Crystal & Space group & Functional & Theoretical band gap [eV] \\
\hline
Y-Ni-Au compound Y$_{2}$NiAu$_{3}$ & Pmm2, orthorhombic & r2SCAN & 0.00 \\